the gas-phase reaction [InMe2Cl]2 → 2 InMe2Cl was studied in a collision-limit estimate on r2SCAN-D4//PBE0-D3(BJ) (remark: not checked against measurements), where its log10 of an upper bound on the high-pressure rate constant in s⁻¹ (200 °C) equals 3.7, its log10 of an upper bound on the high-pressure rate constant in s⁻¹ (300 °C) equals 6.4 and its log10 of an upper bound on the high-pressure rate constant in s⁻¹ (400 °C) equals 8.2. Within a collision-limit estimate on CCSD(T)//PBE0-D3(BJ), the gas-phase reaction [Cu(Me-amd)]2 → 2 Cu(Me-amd) (Me-amd: N,N'-dimethylacetamidinato) (remark: not checked against measurements) is found to have a log10 of an upper bound on the high-pressure rate constant in s⁻¹ (200 °C) of -27.3. Within a collision-limit estimate on ωB97M-V//PBE0-D3(BJ), the gas-phase reaction LaCp2(NEtMe) → LaCp2 + NEtMe (remark: not checked against measurements) is found to have a log10 of an upper bound on the high-pressure rate constant in s⁻¹ (200 °C) of -17.7, a log10 of an upper bound on the high-pressure rate constant in s⁻¹ (300 °C) of -11.0 and a log10 of an upper bound on the high-pressure rate constant in s⁻¹ (400 °C) of -6.4.